formula & case & theory & remark & quadrupole coupling constant C_Q of ¹¹⁵In [MHz] & electric field gradient asymmetry parameter \\
\hline
amorphous InGaZnO4 of low density (4.75 g/cm³) & In atom (bonded to 5 O; to 6 O without the defect; 2.57 Å from the defect) at an O vacancy (charge 0; the missing O was bonded to 2 In, 1 Ga and 1 Zn; nearest metals Zn at 1.8 Å, Ga at 1.9 Å, In at 2.6 Å, In at 2.6 Å and Ga at 3.3 Å) & r2SCAN meta-GGA & such values missed their lab check, which had only other elements; a learned potential made the glass & 249 & 0.82 \\